Crystal; Space group; Theory; Result
Li₂CePuCl₈; P2/m; r²SCAN+U; "electron DOS effective mass 17 m₀; effective conduction band density of states (300 K) 1.8e+21 cm^-3; E(next same-spin CB) − E(lowest CB) 0.18 eV; E_CBM(opposite spin) − E_CBM 1.53 eV; hole DOS effective mass 21 m₀; valence band effective density of states N_v at 300 K 2.4e+21 cm^-3"
AgV₂O₆; C2/c; r2SCAN meta-GGA; "electron DOS effective mass 7.0 m₀; effective conduction band density of states (300 K) 4.6e+20 cm^-3; E(next same-spin CB) − E(lowest CB) 2.02 eV; effective mass of holes 3.7 m₀; hole DOS effective mass 4.7 m₀; valence band effective density of states N_v at 300 K 2.6e+20 cm^-3"
Li2CaGeBr6; C2/c; r²SCAN+rVV10; "electron DOS effective mass 5.2 m₀; effective conduction band density of states (300 K) 2.9e+20 cm^-3; gap to the next-higher conduction band 0.08 eV; effective mass of holes 2.9 m₀; hole DOS effective mass 4.9 m₀; valence band effective density of states N_v at 300 K 2.7e+20 cm^-3"
CsNbS4; C2/c; r²SCAN+rVV10; "electron DOS effective mass 2.2 m₀; effective conduction band density of states (300 K) 8e+19 cm^-3; gap to the next-higher conduction band 0.96 eV; effective mass of holes 2.8 m₀; hole DOS effective mass 7.3 m₀; valence band effective density of states N_v at 300 K 5e+20 cm^-3"
Cs₂TlSbCl₆; Fm-3m; r²SCAN+rVV10; "electron DOS effective mass 1.1 m₀; effective conduction band density of states (300 K) 2.8e+19 cm^-3; gap to the next-higher conduction band 0.00 eV; effective mass of holes 0.16 m₀; hole DOS effective mass 0.16 m₀; valence band effective density of states N_v at 300 K 1.6e+18 cm^-3"
KAgYCl₅; C2/c; r²SCAN+rVV10; "electron DOS effective mass 0.71 m₀; effective conduction band density of states (300 K) 1.5e+19 cm^-3; gap to the next-higher conduction band 0.27 eV; effective mass of holes 6.5 m₀; hole DOS effective mass 4.7 m₀; valence band effective density of states N_v at 300 K 2.5e+20 cm^-3"
K₂ZnH₄; Pnma; r2SCAN meta-GGA; "electron DOS effective mass 1.6 m₀; effective conduction band density of states (300 K) 5.3e+19 cm^-3; gap to the next-higher conduction band 0.00 eV; effective mass of holes 2.2 m₀; hole DOS effective mass 3.5 m₀; valence band effective density of states N_v at 300 K 1.7e+20 cm^-3"
KAg2MnBr6; P1; r²SCAN+U+rVV10; "electron DOS effective mass 7.8 m₀; effective conduction band density of states (300 K) 5.4e+20 cm^-3; E(next same-spin CB) − E(lowest CB) 3.30 eV; effective mass of holes 2.0 m₀; hole DOS effective mass 5.3 m₀; valence band effective density of states N_v at 300 K 3.1e+20 cm^-3"
Na₂LiAuSe₂; Ibam; r2SCAN meta-GGA; "electron DOS effective mass 0.77 m₀; effective conduction band density of states (300 K) 1.7e+19 cm^-3; gap to the next-higher conduction band 0.22 eV; effective mass of holes 1.7 m₀; hole DOS effective mass 3.6 m₀; valence band effective density of states N_v at 300 K 1.7e+20 cm^-3"
NpSeF; P-6m2; r2SCAN meta-GGA; "electron DOS effective mass 0.39 m₀; effective conduction band density of states (300 K) 6.1e+18 cm^-3; E(next same-spin CB) − E(lowest CB) 0.63 eV; effective mass of holes 2.1 m₀; hole DOS effective mass 5.8 m₀; valence band effective density of states N_v at 300 K 3.5e+20 cm^-3"
Sr2Mn(BO3)2; C2/m; r²SCAN+U; "electron DOS effective mass 0.60 m₀; effective conduction band density of states (300 K) 1.2e+19 cm^-3; E(next same-spin CB) − E(lowest CB) 0.52 eV; hole DOS effective mass 27 m₀; valence band effective density of states N_v at 300 K 3.5e+21 cm^-3; splitting between the top valence band and the next same-spin band 0.47 eV"
CoWO3F2; Cmcm; r²SCAN+U; "electron DOS effective mass 2.7 m₀; effective conduction band density of states (300 K) 1.1e+20 cm^-3; E(next same-spin CB) − E(lowest CB) 0.02 eV; effective mass of holes 8.4 m₀; hole DOS effective mass 10 m₀; valence band effective density of states N_v at 300 K 8.3e+20 cm^-3"
Na₄Ga₂S₅; P2₁/c; r2SCAN meta-GGA; "electron DOS effective mass 0.32 m₀; effective conduction band density of states (300 K) 4.5e+18 cm^-3; gap to the next-higher conduction band 0.20 eV; effective mass of holes 1.6 m₀; hole DOS effective mass 1.9 m₀; valence band effective density of states N_v at 300 K 6.7e+19 cm^-3"
VF₃; C2/c; r²SCAN+U; "electron DOS effective mass 11 m₀; effective conduction band density of states (300 K) 9.5e+20 cm^-3; E(next same-spin CB) − E(lowest CB) 0.19 eV; E_CBM(opposite spin) − E_CBM 1.21 eV; effective mass of holes 7.8 m₀; hole DOS effective mass 6.3 m₀"
Y3Ag4ScS8; R-3m; r²SCAN+rVV10; "electron DOS effective mass 2.1 m₀; effective conduction band density of states (300 K) 7.5e+19 cm^-3; gap to the next-higher conduction band 0.00 eV; effective mass of holes 0.71 m₀; hole DOS effective mass 2.7 m₀; valence band effective density of states N_v at 300 K 1.1e+20 cm^-3"
Tl4UO5; I4/m; r2SCAN meta-GGA; "electron DOS effective mass 22 m₀; effective conduction band density of states (300 K) 2.6e+21 cm^-3; gap to the next-higher conduction band 0.41 eV; effective mass of holes 1.0 m₀; hole DOS effective mass 1.8 m₀; valence band effective density of states N_v at 300 K 6.2e+19 cm^-3"